Simulation summary

## MgLa2HfO6, film with its surfaces parallel to the (11-20) planes, ~11 Å thick, outermost O replaced by S
HSEsol+SOC results
computed Eg: 4.14 eV

## MgGeAs2 (space group I-42d), Co substituting for Ge, 1 in 10
LDA results
remark: doubtful: it includes the strain energy of another functional's geometry
substitutional energy: 1.79 eV